{"compound": "Sc3Pd2PtSn3", "space_group": "P-6", "method": "r2SCAN", "remark": "doubtful: the cell and its end members may not have kept one structure", "energy of mixing from ScPtSn and ScPdSn in the P-62m structure [meV/atom]": -4.407}